Simulation summary

the reaction CH3CH2OH* → CH2CH2OH* + H* on Mo(110) precovered with 10.7 O per nm², 1.12 nm² cell
functional: RPBE//rev-vdW-DF2
remark: the layer has a lower arrangement that the search missed; the layer rearranges into a higher form than its reference, and a lower one may exist
activation barrier relative to the adsorbed reactant: 1.32 eV
transition-state energy relative to that on the clean surface, both referenced to the gas phase: 0.31 eV

the reaction cyclo[C(CH2CH3)CH(O)CHCHCH]* → cyclo[C(CHCH3)CH(O)CHCHCH]* + H* on Rh(100)
functional: r²SCAN+rVV10//rev-vdW-DF2
remark: the same calculation in rev-vdW-DF2 missed its lab check
activation barrier relative to the adsorbed reactant: 0.46 eV

reaction Ru(C6H6)(tmm)* → Ru(cyclo[CCHCHCHCHCH])(tmm)* + H* on Ru(0001) precovered with 10.1 H per nm², 1.59 nm² cell, tmm: trimethylenemethane
functional: RPBE//rev-vdW-DF2
remark: the barrier may be too high, as the path starts above the reactants' lowest state; the search may have missed a lower arrangement of the layer; the reactant is unbound in this method, so this means little
activation barrier relative to the adsorbed reactant: 0.50 eV

reaction Ir(acac)3* → Ir(acac)2* + acac* on Ir(111) precovered with 3.7 NH per nm², 1.61 nm² cell, acac: acetylacetonate
functional: r²SCAN+rVV10//rev-vdW-DF2
remark: the same calculation in rev-vdW-DF2 missed its lab check on clean surfaces' barriers; the layer has a lower arrangement that the search missed; the search may have missed a lower arrangement of the layer
activation barrier relative to the adsorbed reactant: 1.66 eV

reaction Al(N(CH3)2)3* → Al(N(CH3)2)2* + N(CH3)2* on Al/Cu-terminated θ-CuAl2(101)
functional: optB88-vdW//rev-vdW-DF2
remark: the same calculation in rev-vdW-DF2 missed its lab check
activation barrier relative to the adsorbed reactant: 0.47 eV
TS energy vs. gas-phase reactant: -2.03 eV

the reaction SiH3N(CH3)2* → N(CH3)2* + SiH3* on Si-terminated C54-TiSi2(111) precovered with 4.4 CH3CH(CH3)O per nm², 1.36 nm² cell
functional: rev-vdW-DF2
remark: this method missed its lab check on clean surfaces' barriers; the surface itself rearranges; the layer rearranges into a lower form than its reference; an adsorbed state may be short-lived; it may split as it lands; the layer has a lower arrangement that the search missed; counts from the reactant's rearranged layer; the top may be too high, as its layer is in a higher form than the reactant's; the search may have missed a lower arrangement of the layer
activation barrier relative to the adsorbed reactant: 3.01 eV

surface reaction Al(CH3O)I2* → Al(CH3O)I* + I* on aluminum-terminated D023-ZrAl3(110)
functional: optB88-vdW//rev-vdW-DF2
remark: the same calculation in rev-vdW-DF2 missed its lab check
activation barrier relative to the adsorbed reactant: 0.05 eV
TS energy vs. gas-phase reactant: -3.00 eV

reaction Mo(Cp)* → Mo(cyclo[CCHCHCHCH])* + H* on Si-terminated Mo5Si3(110)
functional: r²SCAN+rVV10//rev-vdW-DF2
remark: the same calculation in rev-vdW-DF2 missed its lab check
activation barrier relative to the adsorbed reactant: 1.54 eV

reaction NiCp(NO)* → Ni(NO)* + (Cp)* on Ni/Si-terminated NiSi(111) precovered with 7.8 Ni per nm², 1.16 nm² cell
functional: r²SCAN+rVV10//rev-vdW-DF2
remark: the same calculation in rev-vdW-DF2 missed its lab check on clean surfaces' barriers
activation barrier relative to the adsorbed reactant: 0.59 eV
TS energy vs. gas-phase reactant: -3.24 eV

elementary step Si2H6* → SiH3SiH2* + H* on the Cp-precovered (2.7 per nm²) Si-terminated CoSi2(111) surface, 1.49 nm² cell
functional: rev-vdW-DF2
remark: this method missed its lab check on clean surfaces' barriers; the barrier may be far too high, as the path may not begin at the reactant's lowest pose; the layer rearranges into a higher form than its reference, and a lower one may exist; the search may have missed a lower arrangement of the layer; DFT didn't follow the whole path
activation barrier relative to the adsorbed reactant: 0.76 eV
TS energy vs. gas-phase reactant: 0.39 eV

reaction Al(N(CH3)2)3* → Al(N(CH3)2)2* + N(CH3)2* on Al/Ni-terminated NiAl(110) precovered with 1.2 iPr-amd per nm², 1.64 nm² cell, iPr-amd: N,N'-diisopropylacetamidinate
functional: RPBE//rev-vdW-DF2
remark: the reactant is unbound in this method, so this means little
activation barrier relative to the adsorbed reactant: 0.80 eV